Computed values

Compound	Space group	Case	Theory	Remark	Mean distance to the nearest neighbour [Å]	Distance between the film's outermost nuclei [Å]	Shortest distance between two atoms [Å]
MgPb2SSe2	P3m1	(11-20) surface, 10.2 Å film	hybrid DFT (HSE06)	-	2.667	9.507	2.447
YTiGe	I4/mmm, No. 139	(100) surface plane, 4.0 Å thick film	DFT (r2SCAN)	-	2.719	2.369	2.621
IrCoGe₂	Fm3̄m, No. 225	(110) surface plane, 4.2 Å thick film	DFT (r2SCAN)	-	2.553	2.304	2.550
Ni4Au3	I4/mmm	(100) surface, 4.1 Å film	DFT-PBEsol	-	2.437	3.656	2.236
Nb₇Rh₆	R3̄m, No. 166	(101̄1) surface plane, 4.4 Å thick film	DFT (r2SCAN)	-	2.546	3.564	2.515
Ge₂SnTe₄	C2/m, No. 12	(110) surface plane, 15.5 Å thick film	DFT (r2SCAN)	-	2.763	15.19	2.611
EuCoO3	Pnma	(100) surface, 10.6 Å film	DFT-PBEsol	doubtful	1.951	9.867	1.770
BaPdO₃	P6₃mc, No. 186	(101̄0) surface plane, 14.7 Å thick film	hybrid DFT (HSE06)	-	2.134	12.96	1.981
HfAgZn	P4/nmm, No. 129	(001) surface plane, 10.7 Å thick film	DFT (r2SCAN)	-	2.754	8.492	2.716
MoCoNi2	Cmcm	(001) surface, 6.2 Å film	DFT (r2SCAN)	-	2.441	4.087	2.421
Y8Al	I4/mmm	(100) surface, 10.4 Å film	DFT-PBEsol	-	3.336	8.693	3.241
ordered Hf₀.₈Zr₀.₂C	I4/m, No. 87	(001) surface plane, 9.2 Å thick film	DFT (r2SCAN)	-	2.276	6.960	2.228
B3N2As	I-4m2	(100) surface, 7.1 Å film	DFT (r2SCAN)	-	1.623	6.638	1.488
Mg₂Rh₃In	P4/mmm, No. 123	(101) surface plane, 11.9 Å thick film	DFT (r2SCAN)	-	2.646	10.62	2.590
Ni₅Ge	Cmmm, No. 65	(100) surface plane, 10.6 Å thick film	DFT (r2SCAN)	-	2.431	8.977	2.401
MgZn₃Se₃Te	P3m1, No. 156	(112̄0) surface plane, 6.2 Å thick film	hybrid DFT (HSE06)	-	2.454	4.707	2.376